r2SCAN+rVV10 run on C14H14CdO8 (P-1) finished: electric field gradient V_zz at Cd = -6.74 ×10²¹ V/m², electric field gradient asymmetry η at the cadmium nucleus = 0.23
r2SCAN+rVV10 run on YRbCs2Br6 (P21/c) finished: electric field gradient V_zz at Cs = -2.87 ×10²¹ V/m², electric field gradient asymmetry η at the cesium nucleus = 0.42, absolute value of the nuclear quadrupole coupling constant of cesium = 0.238 MHz, highest ν_NQR(Cs) = 0.050 MHz, electric field gradient V_zz at Rb = 1.34 ×10²¹ V/m², electric field gradient asymmetry η at the rubidium nucleus = 0.52
r2SCAN+U+rVV10 run on CrCo3O8 (C2/m) finished: electric field gradient V_zz at Cr = 9.65 ×10²¹ V/m², electric field gradient asymmetry η at the chromium nucleus = 0.97, absolute value of the nuclear quadrupole coupling constant of chromium = 35.0 MHz, highest ν_NQR(Cr) = 20.1 MHz
r2SCAN run on Ag5OF5 (C2/m) finished: electric field gradient V_zz at O = -8.23 ×10²¹ V/m², electric field gradient asymmetry η at the oxygen nucleus = 0.20, absolute value of the nuclear quadrupole coupling constant of oxygen = 5.09 MHz, highest ν_NQR(O) = 1.52 MHz
r2SCAN+rVV10 run on HfRb2Br4Cl2 (C2/m) finished: electric field gradient V_zz at Rb = -0.62 ×10²¹ V/m², electric field gradient asymmetry η at the rubidium nucleus = 0.50, absolute value of the nuclear quadrupole coupling constant of rubidium = 2.00 MHz, highest ν_NQR(Rb) = 1.04 MHz, electric field gradient V_zz at Hf = -12.3 ×10²¹ V/m², electric field gradient asymmetry η at the hafnium nucleus = 0.08
r2SCAN run on dinickel silicide (Pnma) finished: electric field gradient V_zz at Si = 3.06 ×10²¹ V/m², electric field gradient asymmetry η at the silicon nucleus = 0.27
r2SCAN run on Y3RhO (Cmcm) finished: electric field gradient V_zz at Rh = 5.64 ×10²¹ V/m², electric field gradient asymmetry η at the rhodium nucleus = 0.11, electric field gradient V_zz at O = 1.70 ×10²¹ V/m², electric field gradient asymmetry η at the oxygen nucleus = 0.36, absolute value of the nuclear quadrupole coupling constant of oxygen = 1.05 MHz, highest ν_NQR(O) = 0.308 MHz
r2SCAN run on InAg6F12 (R-3) finished: electric field gradient V_zz at Ag = 6.61 ×10²¹ V/m², electric field gradient asymmetry η at the silver nucleus = 0.39, electric field gradient V_zz at In = 3.36 ×10²¹ V/m², electric field gradient asymmetry η at the indium nucleus = 0.00, absolute value of the nuclear quadrupole coupling constant of indium = 62.7 MHz, highest ν_NQR(In) = 10.4 MHz
r2SCAN run on Ga2Sr5Sb (I4/mcm) finished: electric field gradient V_zz at Ga = 4.16 ×10²¹ V/m², electric field gradient asymmetry η at the gallium nucleus = 0.65, absolute value of the nuclear quadrupole coupling constant of gallium = 17.2 MHz, highest ν_NQR(Ga) = 9.18 MHz, electric field gradient V_zz at Sb = 3.03 ×10²¹ V/m², electric field gradient asymmetry η at the antimony nucleus = 0.00
r2SCAN+rVV10 run on C14H12FeN2O6 (C2/c) finished: electric field gradient V_zz at N = -7.51 ×10²¹ V/m², electric field gradient asymmetry η at the nitrogen nucleus = 0.22, absolute value of the nuclear quadrupole coupling constant of nitrogen = 3.71 MHz, highest ν_NQR(N) = 2.99 MHz, electric field gradient V_zz at Fe = 16.4 ×10²¹ V/m², electric field gradient asymmetry η at the iron nucleus = 0.14
r2SCAN run on Al2Sr4TlO9 (I4/mmm) finished: electric field gradient V_zz at Tl = -55.8 ×10²¹ V/m², electric field gradient asymmetry η at the thallium nucleus = 0.00, electric field gradient V_zz at Al = 2.01 ×10²¹ V/m², electric field gradient asymmetry η at the aluminum nucleus = 0.00, absolute value of the nuclear quadrupole coupling constant of aluminum = 7.14 MHz, highest ν_NQR(Al) = 2.14 MHz
r2SCAN run on GaSr8Ge2 (C2/m) finished: electric field gradient V_zz at Ga = 4.57 ×10²¹ V/m², electric field gradient asymmetry η at the gallium nucleus = 0.72, absolute value of the nuclear quadrupole coupling constant of gallium = 18.9 MHz, highest ν_NQR(Ga) = 10.2 MHz, electric field gradient V_zz at Ge = 1.89 ×10²¹ V/m², electric field gradient asymmetry η at the germanium nucleus = 0.60
r2SCAN run on Ga10CoLa2 (I4/mmm) finished: electric field gradient V_zz at La = 4.59 ×10²¹ V/m², electric field gradient asymmetry η at the lanthanum nucleus = 0.00, absolute value of the nuclear quadrupole coupling constant of lanthanum = 22.9 MHz, highest ν_NQR(La) = 4.90 MHz, electric field gradient V_zz at Co = -0.66 ×10²¹ V/m², electric field gradient asymmetry η at the cobalt nucleus = 0.00
r2SCAN run on Ti5TlSe8 (C2/m) finished: electric field gradient V_zz at Tl = -3.55 ×10²¹ V/m², electric field gradient asymmetry η at the thallium nucleus = 0.29
r2SCAN+rVV10 run on C30H15IN9 (P1) finished: electric field gradient V_zz at I = 122 ×10²¹ V/m², electric field gradient asymmetry η at the iodine nucleus = 0.10, absolute value of the nuclear quadrupole coupling constant of iodine = 2024 MHz, highest ν_NQR(I) = 606 MHz
r2SCAN run on Rh2MgLaSi2 (P-3m1) finished: electric field gradient V_zz at La = -0.15 ×10²¹ V/m², electric field gradient asymmetry η at the lanthanum nucleus = 0.00, absolute value of the nuclear quadrupole coupling constant of lanthanum = 0.768 MHz, highest ν_NQR(La) = 0.165 MHz, electric field gradient V_zz at Mg = 2.36 ×10²¹ V/m², electric field gradient asymmetry η at the magnesium nucleus = 0.00